Computed values

HSE06 predicts that ordered Hg0.25Mg0.5Cd0.25Te (Cm) (remark: doubtful: it includes the strain energy of another functional's geometry) has a mixing enthalpy with respect to R3m HgCd3Te4 and R3m HgMg3Te4 of 1.146 meV per atom.